Calculated properties

Task: estimate the r2SCAN+rVV10 result for one H2O molecule in non-crystalline SiO$_{2}$ of normal mass density from a bond-switching simulation (at one cell's lowest site, centred 2.93 Å from the nearest atom of the undisturbed glass, closest contact H to O 2.04 Å, at rest) (remark: the glass is a bond-switching model).
Answer: QTAIM charge of the molecule 0.00 e, longest intramolecular bond length 0.970 Å, largest shift in position of a host atom 0.10 Å and host strain energy 0.06 eV

Task: estimate the r2SCAN+rVV10 result for one H2 molecule in organosilicate glass (SiCOH) with two methyl groups to three Si (modelled as Si27C18O45H54) (at one cell's lowest site, centred 2.75 Å from the nearest atom of the undisturbed glass, closest contact H to H 2.59 Å, at rest) (remark: the glass is a bond-switching model).
Answer: QTAIM charge of the molecule 0.00 e, molecular bond length 0.745 Å, largest shift in position of a host atom 0.07 Å and host strain energy 0.00 eV

Task: estimate the r2SCAN+rVV10 result for one N2 molecule in amorphous silicon oxycarbide with 9% C and no H (modelled as Si42C10O64) (at one cell's lowest site, centred 3.26 Å from the nearest atom of the undisturbed glass, closest contact N to O 3.16 Å, at rest) (remark: the glass is a bond-switching model; for the intact gas, which may also react with the glass).
Answer: QTAIM charge of the molecule -0.01 e, molecular bond length 1.112 Å, largest shift in position of a host atom 0.07 Å and host strain energy 0.00 eV

Q: What does r2SCAN+rVV10 give for one triplet O2 molecule in amorphous hydrogenated silicon carbonitride (a-SiCN:H) containing 21 at.% hydrogen (Si$_{46}$N$_{32}$C$_{26}$H$_{28}$ model) (at one cell's bottleneck, in a ring of 8 Si, 4 C and 4 N atoms, centred 1.68 Å from the nearest atom of the undisturbed glass, closest contact O to H 1.87 Å, at the transition state) (remark: the glass is a bond-switching model; the search can miss sites where the gas takes an electron or reacts; for the intact gas, which may also react with the glass)?
A: The QTAIM charge of the molecule is -0.24 e, the spin moment on the molecule normalized to the free-molecule value is 0.88, the molecular bond length is 1.245 Å, the largest shift in position of a host atom is 0.37 Å and the host strain energy is 0.50 eV.

Task: estimate the r2SCAN+rVV10 result for one H2O molecule in glassy Si$_{2}$N$_{2}$O (at one cell's bottleneck, in a ring of 6 Si, 3 N and 3 O atoms, centred 1.4 Å from the nearest atom of the undisturbed glass, closest contact H to O 1.47 Å, at the transition state) (remark: a learned potential made the glass; for the intact gas, which may also react with the glass).
Answer: QTAIM charge of the molecule -0.08 e, longest intramolecular bond length 1.005 Å, largest shift in position of a host atom 0.80 Å and host strain energy 2.69 eV

Q: What does r2SCAN+rVV10 give for one CH4 molecule in amorphous H$_{12}$Si$_{108}$ (a-Si:H, 10 at.% H) (at one cell's lowest site, centred 2.86 Å from the nearest atom of the undisturbed glass, closest contact H to Si 2.41 Å, at rest) (remark: a learned potential made the glass)?
A: The QTAIM charge of the molecule is -0.09 e, the longest intramolecular bond length is 1.090 Å, the largest shift in position of a host atom is 0.16 Å and the host strain energy is 0.15 eV.

Task: estimate the r2SCAN+rVV10 result for one CO2 molecule in BPSG with an atomic ratio B:P:Si = 3:2:14 (modeled as Si$_{28}$B$_{6}$P$_{4}$O$_{75}$) (at one cell's bottleneck, in a ring of 5 Si, 1 B, 1 P and 7 O atoms, centred 2.19 Å from the nearest atom of the undisturbed glass, closest contact O to B 2.41 Å, at the transition state) (remark: the glass is a bond-switching model).
Answer: QTAIM charge of the molecule -0.03 e, longest intramolecular bond length 1.170 Å, largest shift in position of a host atom 0.40 Å and host strain energy 0.31 eV

Q: What does r2SCAN+rVV10 give for one NH3 molecule in a-SiOCN containing 11 at.% H (Si$_{40}$O$_{40}$N$_{18}$C$_{10}$H$_{14}$ cell) (at one cell's bottleneck, in a ring of 7 Si, 2 N and 5 O atoms, centred 1.31 Å from the nearest atom of the undisturbed glass, closest contact H to O 1.53 Å, at the transition state) (remark: the glass is a bond-switching model)?
A: The QTAIM charge of the molecule is 0.03 e, the longest intramolecular bond length is 1.027 Å, the largest shift in position of a host atom is 1.84 Å and the host strain energy is 2.81 eV.

Task: estimate the r2SCAN+rVV10 result for one NH3 molecule in sp²-bonded amorphous BN (at one cell's bottleneck, in a ring of 9 B and 9 N atoms, centred 2.48 Å from the nearest atom of the undisturbed glass, closest contact H to N 1.96 Å, at the transition state) (remark: the glass is a bond-switching model; for the intact gas, which may also react with the glass; the barrier is only a lower bound for its path; one of the path's saddles is unconfirmed, so the barrier may be too low; a lower path may be missing).
Answer: QTAIM charge of the molecule 0.00 e, longest intramolecular bond length 1.019 Å, largest shift in position of a host atom 0.29 Å and host strain energy 0.33 eV

Q: What does r2SCAN+rVV10 give for one NH3 molecule in amorphous hydrogenated silicon carbonitride (a-SiCN:H) containing 39 at.% hydrogen (Si$_{36}$N$_{22}$C$_{28}$H$_{54}$ model) (at one cell's bottleneck, centred 1.9 Å from the nearest atom of the undisturbed glass, closest contact N to H 2.02 Å, at the transition state) (remark: the glass is a bond-switching model)?
A: The QTAIM charge of the molecule is 0.00 e, the longest intramolecular bond length is 1.022 Å, the largest shift in position of a host atom is 0.51 Å and the host strain energy is 0.23 eV.

Q: What does r2SCAN+rVV10 give for one H2 molecule in glassy TiSi$_{2}$O$_{6}$ (at one cell's lowest site, centred 3.13 Å from the nearest atom of the undisturbed glass, closest contact H to O 2.84 Å, at rest) (remark: a learned potential made the glass)?
A: The QTAIM charge of the molecule is 0.00 e, the molecular bond length is 0.747 Å, the largest shift in position of a host atom is 0.03 Å and the host strain energy is 0.00 eV.

Task: estimate the r2SCAN+rVV10 result for one H2O molecule in glassy Zr$_{2}$Al$_{2}$O$_{7}$ (at one cell's lowest site, centred 2.08 Å from the nearest atom of the undisturbed glass, closest contact H to O 1.44 Å, at rest) (remark: a learned potential made the glass; for the intact gas, which may also react with the glass).
Answer: QTAIM charge of the molecule -0.03 e, longest intramolecular bond length 1.039 Å, largest shift in position of a host atom 0.42 Å and host strain energy 0.86 eV

Task: estimate the r2SCAN+rVV10 result for one NO molecule in a-C:H with a hydrogen content of 36 at.% (simulation cell C$_{96}$H$_{54}$) (at one cell's bottleneck, in a ring of 26 C atoms, centred 1.38 Å from the nearest atom of the undisturbed glass, closest contact N to H 1.56 Å, at the transition state) (remark: the glass is a bond-switching model; the search can miss sites where the gas takes an electron or reacts; the barrier is only a lower bound for its path).
Answer: QTAIM charge of the molecule -0.21 e, spin moment on the molecule normalized to the free-molecule value 0.96, molecular bond length 1.184 Å, largest shift in position of a host atom 0.82 Å and host strain energy 0.54 eV

Task: estimate the r2SCAN+rVV10 result for one HF molecule in amorphous carbon-doped silicon oxide (SiCOH) with a methyl/Si molar ratio of unity (represented by Si$_{22}$C$_{22}$O$_{33}$H$_{66}$) (at one cell's lowest site, centred 2.61 Å from the nearest atom of the undisturbed glass, closest contact H to O 1.70 Å, at rest) (remark: the glass is a bond-switching model).
Answer: QTAIM charge of the molecule -0.05 e, molecular bond length 0.954 Å, largest shift in position of a host atom 0.19 Å and host strain energy 0.06 eV

Task: estimate the r2SCAN+rVV10 result for one H2 molecule in glassy HfSiO$_{4}$ (at one cell's bottleneck, in a ring of 3 Hf, 2 Si and 5 O atoms, centred 2.06 Å from the nearest atom of the undisturbed glass, closest contact H to O 2.22 Å, at the transition state) (remark: a learned potential made the glass; the top is approximate, as no saddle converged).
Answer: QTAIM charge of the molecule 0.00 e, molecular bond length 0.743 Å, largest shift in position of a host atom 0.32 Å and host strain energy 0.22 eV

Task: estimate the r2SCAN+rVV10 result for one H2 molecule in glassy Al$_{2}$O$_{3}$ (at one cell's lowest site, centred 2.61 Å from the nearest atom of the undisturbed glass, closest contact H to O 2.32 Å, at rest) (remark: a learned potential made the glass).
Answer: QTAIM charge of the molecule -0.01 e, molecular bond length 0.747 Å, largest shift in position of a host atom 0.07 Å and host strain energy 0.02 eV

Q: What does r2SCAN+rVV10 give for one HCl molecule in amorphous Si$_{40}$C$_{44}$H$_{60}$ (SiC:H, [H] = 42 at.%) (at one cell's lowest site, centred 2.93 Å from the nearest atom of the undisturbed glass, closest contact H to H 1.77 Å, at rest) (remark: the glass is a bond-switching model; for the intact gas, which may also react with the glass)?
A: The QTAIM charge of the molecule is -0.02 e, the molecular bond length is 1.297 Å, the largest shift in position of a host atom is 0.05 Å and the host strain energy is 0.01 eV.

Q: What does r2SCAN+rVV10 give for one HCl molecule in amorphous SiO2 with one OH group to six Si (modelled as Si36O75H6) (at one cell's bottleneck, in a ring of 7 Si and 7 O atoms, centred 2 Å from the nearest atom of the undisturbed glass, closest contact H to O 1.82 Å, at the transition state) (remark: the glass is a bond-switching model; a lower path may be missing)?
A: The QTAIM charge of the molecule is 0.00 e, the molecular bond length is 1.303 Å, the largest shift in position of a host atom is 1.19 Å, the host strain energy is 1.04 eV and the residual deformation energy of the host after guest removal is 0.03 eV.

Q: What does r2SCAN+rVV10 give for one NO molecule in glassy Si$_{4}$O$_{5}$N$_{2}$ (at one cell's bottleneck, in a ring of 6 Si, 1 N and 5 O atoms, centred 1.97 Å from the nearest atom of the undisturbed glass, closest contact N to O 2.33 Å, at the transition state) (remark: a learned potential made the glass; the search can miss sites where the gas takes an electron or reacts)?
A: The QTAIM charge of the molecule is -0.08 e, the spin moment on the molecule normalized to the free-molecule value is 0.96, the molecular bond length is 1.174 Å, the largest shift in position of a host atom is 0.51 Å and the host strain energy is 0.55 eV.

Task: estimate the r2SCAN+rVV10 result for one H2 molecule in fluorosilicate glass (SiOF) with 7% F (modelled as Si36F8O68) (at one cell's lowest site, centred 2.97 Å from the nearest atom of the undisturbed glass, closest contact H to F 2.82 Å, at rest) (remark: the glass is a bond-switching model).
Answer: QTAIM charge of the molecule 0.00 e, molecular bond length 0.746 Å, largest shift in position of a host atom 0.03 Å and host strain energy 0.00 eV

Task: estimate the r2SCAN+rVV10 result for one CO molecule in methylated silica glass (SiCOH) with three Si atoms per methyl group (simulation cell Si$_{30}$C$_{10}$O$_{55}$H$_{30}$) (at one cell's bottleneck, centred 1.69 Å from the nearest atom of the undisturbed glass, closest contact O to H 2.41 Å, at the transition state) (remark: the glass is a bond-switching model).
Answer: QTAIM charge of the molecule -0.02 e, molecular bond length 1.137 Å, largest shift in position of a host atom 1.83 Å and host strain energy 0.40 eV

Task: estimate the r2SCAN+rVV10 result for one CO molecule in a-SiN:H with 20 at.% H (Si$_{44}$N$_{62}$H$_{26}$ model) (at one cell's bottleneck, centred 1.47 Å from the nearest atom of the undisturbed glass, closest contact C to H 1.99 Å, at the transition state) (remark: the glass is a bond-switching model; for the intact gas, which may also react with the glass; what the saddle joins is unconfirmed).
Answer: QTAIM charge of the molecule -0.19 e, molecular bond length 1.155 Å, largest shift in position of a host atom 0.81 Å and host strain energy 1.18 eV

Task: estimate the r2SCAN+rVV10 result for one triplet O2 molecule in a-SiBCN containing 8 at.% H (Si$_{28}$B$_{24}$N$_{54}$C$_{8}$H$_{10}$ cell) (at one cell's lowest site, centred 3 Å from the nearest atom of the undisturbed glass, closest contact O to H 2.94 Å, at rest) (remark: the glass is a bond-switching model; bonds of the glass change; the search can miss sites where the gas takes an electron or reacts; counted from a lower form of the glass).
Answer: QTAIM charge of the molecule -0.06 e, spin moment on the molecule normalized to the free-molecule value 0.99, molecular bond length 1.228 Å, largest shift in position of a host atom 0.76 Å and host strain energy 0.00 eV

Task: estimate the r2SCAN+rVV10 result for one N2 molecule in glassy ZrO$_{2}$ (at one cell's lowest site, centred 0.74 Å from the nearest atom of the undisturbed glass, closest contact N to Zr 2.43 Å, at rest) (remark: a learned potential made the glass; bonds of the glass change; for the intact gas, which may also react with the glass).
Answer: QTAIM charge of the molecule -0.14 e, molecular bond length 1.117 Å, largest shift in position of a host atom 1.95 Å, host strain energy 1.30 eV and residual deformation energy of the host after guest removal 0.23 eV